Simulation summary

crystal; symmetry; theory; result
AuPd3Ca; Imma, No. 74; DFT (r2SCAN); "n(Pd 4d) per atom summed over filled states 9.5; normalized first moment of the occupied Pd 4d projected density of states about EF -2.48 eV; n(Au 5d) per atom summed over filled states 9.8; normalized first moment of the occupied Au 5d projected density of states about EF -4.23 eV"
Ga2GeO5; Pnnm, No. 58; DFT (r2SCAN); "n(Ge 4p) per atom summed over filled states 0.9; occupied Ge 4p band centre relative to the VBM -4.11 eV; n(O 2p) per atom summed over filled states 5.0; occupied O 2p band centre relative to the VBM -2.49 eV"
CoScY2Ca; P4/mmm, No. 123; DFT (r2SCAN); "n(Y 4d) per atom summed over filled states 2.2; normalized first moment of the occupied Y 4d projected density of states about EF -1.47 eV; n(Sc 3d) per atom summed over filled states 1.7; normalized first moment of the occupied Sc 3d projected density of states about EF -1.53 eV; n(Co 3d) per atom summed over filled states 8.0; normalized first moment of the occupied Co 3d projected density of states about EF -2.05 eV"
PdK4P2S8; P-1, No. 2; r2SCAN+rVV10; "n(K 3p) per atom summed over filled states 6.0; occupied K 3p band centre relative to the VBM -12.99 eV; n(Pd 4d) per atom summed over filled states 8.9; occupied Pd 4d band centre relative to the VBM -2.14 eV; n(P 3p) per atom summed over filled states 2.8; n(S 3p) per atom summed over filled states 4.7"